Mg5S4Te (I-4m2), +2% biaxial strain in the (001) plane by r²SCAN+D3(BJ)-ATM (remark: without LO-TO splitting) -> ω_max(Γ) 379 cm-1
LaZrTaO6 (P-31c) by PBEsol (remark: without LO-TO splitting) -> ω_max(Γ) 727 cm-1
MnTiF6 (Fm-3m), -1% [111] uniaxial strain by HSE06 (remark: without LO-TO splitting) -> ω_max(Γ) 664 cm-1
Ca2Rh3In (R-3m) by PET-OMat-S (machine-learned potential) (remark: without LO-TO splitting) -> ω_max(Γ) 250 cm-1
Ag2MgGeSe2Te2 (C2) by r2SCAN (remark: without LO-TO splitting) -> ω_max(Γ) 272 cm-1
La2Pt2Hg (Immm), at the lattice parameters of La2Pt2Zn by PBEsol (remark: without LO-TO splitting) -> ω_max(Γ) 174 cm-1
Cd3MgS3Se (R3m) by PET-OMat-S (machine-learned potential) (remark: without LO-TO splitting) -> ω_max(Γ) 311 cm-1
TiO (P-62m), +4.5% biaxial strain in the (0001) plane, other dimensions held by PBEsol (remark: without LO-TO splitting) -> ω_max(Γ) 498 cm-1